Simulation summary

Calculations on a sheet of ZrHfSe2S2 with PET-MAD-S 1.6+D3(BJ) (machine-learned potential) yield a mixing enthalpy ΔH_mix with respect to HfZrS4 and HfZrSe4 in the same 2D structure of 3.494 meV/atom.